Q: What does r2SCAN meta-GGA give for ordered W0.75Mo0.25O3 (I4mm) (biaxial ε_∥ = +1%, (110) plane) (remark: doubtful)?
A: The mean electron mass is 0.27 electron masses.

Task: estimate the DFT (PBEsol) result for Ag4SiGeS6 (P1) (ε_[100] = +1%, uniaxial).
Answer: mean electron mass 0.15 electron masses

Task: estimate the DFT-LDA result for Sb2SO6 (Ccce).
Answer: mean electron mass 0.66 electron masses

Task: estimate the r²SCAN+D3(BJ) result for CF4 (Cmc21).
Answer: mean electron mass 0.67 electron masses

Q: What does r2SCAN meta-GGA give for PdSrO3 (P63/mmc)?
A: The mean electron mass is 0.99 electron masses.

Task: estimate the AK13 result for SnCdRb2Te4 (I-42m).
Answer: mean electron mass 0.45 electron masses

Task: estimate the r2SCAN meta-GGA result for Al5InP2As4 (P3m1).
Answer: mean electron mass 0.35 electron masses

Q: What does r2SCAN meta-GGA give for Al2GaP3 (Cc) (ε_[100] = -2%, uniaxial)?
A: The mean electron mass is 0.34 electron masses.

Q: What does r²SCAN+D3(BJ) give for C5H7I2N5 (Pnma)?
A: The mean electron mass is 2.84 electron masses.

Task: estimate the DFT-LDA result for Sn5MgO6 (P4mm).
Answer: mean electron mass 0.37 electron masses

Q: What does r²SCAN+D3(BJ) give for C7H5I2NO2 (P-1) (remark: doubtful)?
A: The mean electron mass is 6.99 electron masses.

Task: estimate the r²SCAN+rVV10 result for SnNaBr3 (P1).
Answer: mean electron mass 0.55 electron masses

Q: What does rVV10 give for C4H4S2 (P21) (remark: doubtful)?
A: The mean electron mass is 4.34 electron masses.

Q: What does DFT (PBEsol) give for HgLi2GeS3Se (P1) (P1-ordered, unlike-pair fraction 50%)?
A: The mean electron mass is 0.19 electron masses.

Task: estimate the AM05 result for Ag4Ge2S4TeSe (Cm).
Answer: mean electron mass 0.09 electron masses

Q: What does DFT (PBEsol) give for ordered Al0.8Ga0.2As (I-4) (remark: doubtful)?
A: The mean electron mass is 0.32 electron masses.

Task: estimate the r2SCAN meta-GGA result for Ba3SrGe2O6 (P-3m1) (+1% biaxial strain in the (10-10) plane) (remark: doubtful).
Answer: mean electron mass 1.01 electron masses

Q: What does r²SCAN+rVV10 give for Au2WS4 (I-42m)?
A: The mean electron mass is 0.46 electron masses.

Q: What does DFT (PBEsol) give for Hf2SiGeO8 (I-4m2)?
A: The mean electron mass is 0.55 electron masses.

Q: What does optPBE-vdW give for PbSrCl6 (R-3)?
A: The mean electron mass is 0.95 electron masses.

Q: What does BEEF-vdW give for Zn6HgS7 (R3m)?
A: The mean electron mass is 0.18 electron masses.

Q: What does rVV10 give for C18H8B2N4O4 (P-1) (external pressure of 1 GPa) (remark: doubtful: two programs disagree under rVV10)?
A: The mean electron mass is 2.37 electron masses.

Task: estimate the r²SCAN+rVV10 result for GaAlS2Te (Pmm2) (remark: doubtful).
Answer: mean electron mass 0.52 electron masses

Q: What does HLE17 give for HgPbBaO2Cl2 (Cm)?
A: The mean electron mass is 1.04 electron masses.

Q: What does vdW-DF-cx give for MgK2Cl2Br2 (I4/mmm)?
A: The mean electron mass is 0.38 electron masses.

Task: estimate the TASK result for NaYBaTe3 (Cmcm).
Answer: mean electron mass 0.50 electron masses

Q: What does HSE06 hybrid DFT give for Sc2Ba2O5 (P4/mmm) (external pressure of 6 GPa)?
A: The mean electron mass is 0.70 electron masses.

Q: What does rVV10 give for Xe (Im-3m) (under +1.2% shear between [001] and [110])?
A: The mean electron mass is 0.36 electron masses.

Task: estimate the PBEsol+U+SOC result for cubic YOH (F-43m).
Answer: mean electron mass 0.61 electron masses

Task: estimate the DFT-LDA result for Ga5InP6 (Pmm2) (under +2.25% shear between [100] and [010]) (remark: doubtful).
Answer: mean electron mass 0.19 electron masses

Q: What does HSE06 hybrid DFT give for VKCl6 (F-43m) (under uniaxial strain of +2% in the [111] direction, other dimensions fixed) (remark: doubtful)?
A: The mean electron mass is 2.36 electron masses.

Q: What does DFT (PBEsol) give for PbPtO3 (Cmcm) (remark: doubtful: the gap is so narrow that the bands may be inverted)?
A: The mean electron mass is 0.77 electron masses.